Calculated properties

Bromine substituting for oxygen (BrO) in zinc monoxide (q = +1) was studied in DFT-r2SCAN, where its Br self-force constant along the softest principal axis equals 8.0 eV/Å², its Br self-force constant in the principal direction of intermediate stiffness equals 8.3 eV/Å² and its on-site force constant of Br along the stiffest direction equals 8.3 eV/Å².
Within rev-vdW-DF2, the reaction NbH3Cp2* → NbH2Cp2* + H* on Si-terminated NbSi2(10-12) precovered with 4.9 I per nm² (supercell area of 2.05 nm²) (remark: this method missed its lab check on clean surfaces' barriers; the surface itself rearranges) is found to have an activation energy from the adsorbed reactant of 0.76 eV.
the tantalum(III) nitride(11-20) surface in P-62m, hexagonal (ε-phase structure, 15.6 Å slab, relaxed in the 1×1 cell, cut between atomic planes 1.58 Å apart, with N outermost on one side and Ta on the other) was studied in DFT-r2SCAN (remark: may depend on the slab's thickness; r2SCAN probably overstates the clean faces' magnetism; the clean faces are a reconstruction, which may need heat to form), where its workfunction (on the side cut with N outermost) equals 5.08 eV and its workfunction (on the side cut with Ta outermost) equals 3.87 eV.
An O atom (bonded to 1 In and 2 Ga; to 3 Ga without the defect; 1.77 Å from the defect) at an O vacancy (charge +2; the missing O was bonded to 1 In, 2 Ga and 1 Zn; nearest metals In at 2.2 Å, Ga at 2.3 Å, Ga at 2.3 Å, Zn at 2.4 Å and Ga at 3.2 Å) in amorphous In-Ga-Zn oxide (In:Ga:Zn = 1:2:1) was studied in DFT-r2SCAN (remark: such values missed their lab check; a learned potential made the glass; includes a lasting rearrangement of the glass), where its ¹⁷O C_Q equals 5.96 MHz and its EFG asymmetry parameter η equals 0.27.